DFT results

According to DFT-r2SCAN, an O atom (bonded to 2 In and 1 Ga; 1.83 Å from the defect) at interstitial H (charge +1; as a hydroxyl; nearest metals Zn at 2.4 Å, In at 2.7 Å, In at 2.7 Å, In at 2.7 Å and Ga at 3.4 Å) in amorphous In-Ga-Zn-O (In:Ga:Zn = 3:1:2) (remark: not checked against measurements; a learned potential made the glass; without the cell's charged background, about 0.2 eV higher per unit of positive charge; with the core hole its sign may differ) has an initial-state contribution to the O 1s binding energy shift from the average over O atoms in the defect-free film of 0.23 eV and a ΔE$_B$(O 1s, initial state) with respect to the same site in the defect-free cell of 0.34 eV. At the DFT-r2SCAN level, an O atom (bonded to 3 In and 1 Zn; 2.86 Å from the defect) at interstitial H (charge -1; as H on metal; nearest metals Zn at 1.6 Å, Zn at 1.7 Å, In at 3.0 Å, Zn at 3.3 Å and In at 3.4 Å) in amorphous indium zinc oxide with an atomic In:Zn ratio of 2:1 (remark: not checked against measurements; a learned potential made the glass; usually not the lowest form at this charge; without the cell's charged background, about 0.2 eV higher per unit of positive charge; with the core hole its sign may differ) shows an initial-state contribution to the O 1s binding energy shift from the average over O atoms in the defect-free film of -0.12 eV and a ΔE$_B$(O 1s, initial state) with respect to the same site in the defect-free cell of 0.10 eV. At the DFT-r2SCAN level, an O atom (bonded to 2 In and 2 Zn; to 2 In and 1 Zn without the defect; 3.32 Å from the defect) at interstitial H (charge -1; as a hydroxyl; nearest metals In at 2.5 Å, In at 2.7 Å, Zn at 2.8 Å, Zn at 2.8 Å and In at 2.9 Å) in amorphous In-Ga-Zn-O (In:Ga:Zn = 2:1:1) (remark: not checked against measurements; a learned potential made the glass; the structure isn't a minimum in HSE06; metals trap two of the electrons, and in HSE06 such forms are almost never as stable as charge +1; includes a lasting rearrangement of the glass; without the cell's charged background, about 0.2 eV higher per unit of positive charge; with the core hole its sign may differ) shows an initial-state contribution to the O 1s binding energy shift from the average over O atoms in the defect-free film of -0.04 eV and a ΔE$_B$(O 1s, initial state) with respect to the same site in the defect-free cell of 0.51 eV. According to DFT-r2SCAN, an O atom (bonded to 2 In and 1 Ga; to 2 In and 2 Ga without the defect; 3.50 Å from the defect) at interstitial H (charge +1; as a hydroxyl; nearest metals Zn at 2.3 Å, Zn at 2.4 Å, Zn at 2.5 Å, In at 2.5 Å and In at 2.7 Å) in a-InGaZnO$_4$ (remark: not checked against measurements; a learned potential made the glass; without the cell's charged background, about 0.2 eV higher per unit of positive charge; with the core hole its sign may differ) has an initial-state contribution to the O 1s binding energy shift from the average over O atoms in the defect-free film of 0.19 eV and a ΔE$_B$(O 1s, initial state) with respect to the same site in the defect-free cell of 0.04 eV. According to DFT-r2SCAN, an O atom (neighbours Zn at 1.93 Å (which has 4 O), Zn at 2.10 Å (4 O), In at 2.13 Å (5 O), In at 2.42 Å (4 O); 3.05 Å from the defect) at an O vacancy holding one H (charge -1; as H on metal; the missing O was bonded to 2 In and 2 Zn; nearest metals In at 1.6 Å, In at 1.9 Å, In at 2.5 Å, Zn at 2.5 Å and Zn at 2.8 Å) in amorphous In-Ga-Zn-O (In:Ga:Zn = 5:1:6) (remark: not checked against measurements; a learned potential made the glass; it may ionize in a larger cell; metals trap two of the electrons, and in HSE06 such forms are almost never as stable as charge +1; includes a lasting rearrangement of the glass; without the cell's charged background, about 0.2 eV higher per unit of positive charge; with the core hole its sign may differ) has an initial-state contribution to the O 1s binding energy shift from the average over O atoms in the defect-free film of -0.22 eV and a ΔE$_B$(O 1s, initial state) with respect to the same site in the defect-free cell of -0.64 eV. At the DFT-r2SCAN level, an O atom (bonded to 2 In, 1 Ga and 1 Zn; 3.28 Å from the defect) at an O vacancy (charge 0; the missing O was bonded to 1 In and 2 Ga; nearest metals Ga at 1.4 Å, In at 1.7 Å, Ga at 2.9 Å, Zn at 3.3 Å and Ga at 3.4 Å) in amorphous In-Ga-Zn oxide (In:Ga:Zn = 1:2:1) (remark: not checked against measurements; a learned potential made the glass; with the core hole its sign may differ) shows an initial-state contribution to the O 1s binding energy shift from the average over O atoms in the defect-free film of -0.04 eV and a ΔE$_B$(O 1s, initial state) with respect to the same site in the defect-free cell of -0.26 eV. According to DFT-r2SCAN, an O atom (bonded to 1 In and 2 Ga; 3.32 Å from the defect) at interstitial H (charge +1; as a hydroxyl; nearest metals In at 2.7 Å, In at 2.7 Å, Ga at 2.8 Å, In at 2.8 Å and In at 2.9 Å) in amorphous indium gallium oxide with an atomic In:Ga ratio of 1:1 (remark: not checked against measurements; a learned potential made the glass; includes a lasting rearrangement of the glass; without the cell's charged background, about 0.2 eV higher per unit of positive charge; with the core hole its sign may differ) has an initial-state contribution to the O 1s binding energy shift from the average over O atoms in the defect-free film of 0.36 eV and a ΔE$_B$(O 1s, initial state) with respect to the same site in the defect-free cell of 0.07 eV. According to DFT-r2SCAN, an O atom (bonded to 3 In and 1 Ga; 3.79 Å from the defect) at an O vacancy holding one H (charge -1; as H on metal; the missing O was bonded to 4 In; nearest metals In at 1.7 Å, In at 1.9 Å, In at 2.2 Å, In at 3.1 Å and In at 3.7 Å) in amorphous In-Ga-Zn oxide (In:Ga:Zn = 10:1:1) (remark: not checked against measurements; a learned potential made the glass; it may ionize in a larger cell; metals trap two of the electrons, and in HSE06 such forms are almost never as stable as charge +1; without the cell's charged background, about 0.2 eV higher per unit of positive charge; with the core hole its sign may differ) has an initial-state contribution to the O 1s binding energy shift from the average over O atoms in the defect-free film of 0.02 eV and a ΔE$_B$(O 1s, initial state) with respect to the same site in the defect-free cell of -0.15 eV. At the DFT-r2SCAN level, an O atom (bonded to 1 In, 1 Ga and 2 Zn; 3.74 Å from the defect) at interstitial H (charge -1; as a hydroxyl; nearest metals Ga at 2.4 Å, In at 2.4 Å, Zn at 2.5 Å, Zn at 2.7 Å and In at 3.1 Å) in amorphous In-Ga-Zn-O (In:Ga:Zn = 2:2:1) (remark: not checked against measurements; a learned potential made the glass; metals trap two of the electrons, and in HSE06 such forms are almost never as stable as charge +1; includes a lasting rearrangement of the glass; without the cell's charged background, about 0.2 eV higher per unit of positive charge; with the core hole its sign may differ) shows an initial-state contribution to the O 1s binding energy shift from the average over O atoms in the defect-free film of 0.98 eV and a ΔE$_B$(O 1s, initial state) with respect to the same site in the defect-free cell of 0.08 eV. At the DFT-r2SCAN level, an O atom (bonded to 1 Ga and 2 Zn; 2.82 Å from the defect) at interstitial H (charge +1; as a hydroxyl; nearest metals Zn at 2.5 Å, Zn at 2.7 Å, Zn at 2.8 Å, Ga at 2.8 Å and Ga at 3.1 Å) in amorphous Ga-Zn oxide (Ga:Zn = 1:2) (remark: not checked against measurements; a learned potential made the glass; includes a lasting rearrangement of the glass; without the cell's charged background, about 0.2 eV higher per unit of positive charge; with the core hole its sign may differ) shows an initial-state contribution to the O 1s binding energy shift from the average over O atoms in the defect-free film of -0.29 eV and a ΔE$_B$(O 1s, initial state) with respect to the same site in the defect-free cell of 0.09 eV. According to DFT-r2SCAN, an O atom (bonded to 3 In and 1 Zn; 2.95 Å from the defect) at an O vacancy holding two H (charge +2; as one H on metal and a hydroxyl; the missing O was bonded to 3 In and 1 Zn; nearest metals Zn at 2.1 Å, In at 2.1 Å, In at 2.2 Å, In at 2.7 Å and Zn at 2.8 Å) in amorphous indium zinc oxide with an atomic In:Zn ratio of 1:3 (remark: not checked against measurements; a learned potential made the glass; without the cell's charged background, about 0.2 eV higher per unit of positive charge; with the core hole its sign may differ) has an initial-state contribution to the O 1s binding energy shift from the average over O atoms in the defect-free film of 0.14 eV and a ΔE$_B$(O 1s, initial state) with respect to the same site in the defect-free cell of 0.17 eV. At the DFT-r2SCAN level, an O atom (bonded to 2 In and 2 Zn; 3.83 Å from the defect) at an O vacancy holding two H (charge +2; as one H on metal and a hydroxyl; the missing O was bonded to 3 In; nearest metals In at 2.1 Å, In at 2.2 Å, In at 2.9 Å, Zn at 3.5 Å and In at 3.6 Å) in amorphous indium zinc oxide with an atomic In:Zn ratio of 1:5 (remark: not checked against measurements; a learned potential made the glass; without the cell's charged background, about 0.2 eV higher per unit of positive charge; with the core hole its sign may differ) shows an initial-state contribution to the O 1s binding energy shift from the average over O atoms in the defect-free film of -0.41 eV and a ΔE$_B$(O 1s, initial state) with respect to the same site in the defect-free cell of -0.15 eV.